First-principles data

crystal & space group & system & functional & VBM depth below vacuum [eV] \\
\hline
Mg$_{2}$Si$_{2}$AsP$_{3}$ (001) & C2 & outermost layer half a plane of As, subsurface Mg, from the bulk band edges & r²SCAN & 5.0 \\
MgBaF$_{4}$ (110) & Cmc2$_{1}$ & outermost layer F, subsurface Mg, from the bulk band edges & HSE & 9.6 \\
AgCuCdSiS4 & I-4 & (103) surface, ending in S over Si, from the bulk band edges & HSE & 6.2 \\
UFeSr$_{2}$O$_{6}$ (10-1) & P2$_{1}$/c & outermost layer O, subsurface O, from the bulk band edges & HSE & 4.7 \\
TlBe2(BO3)F2 & R32 & (01-12) surface, ending in F over Be, from the bulk band edges & r²SCAN & 6.3 \\
SrCd2As2 & P-3m1 & (0001) surface, ending in Cd over As, from the bulk band edges & r2SCAN+rVV10 & 4.2 \\
K$_{2}$Co(HPO$_{3}$)$_{2}$·2H$_{2}$O (20-1) & C2/m & outermost layer K, subsurface O, from the bulk band edges & HSE & 4.4 \\
ZrS (001) & I4$_{1}$md & outermost layer S, subsurface Zr, from the bulk band edges & r²SCAN & 4.4 \\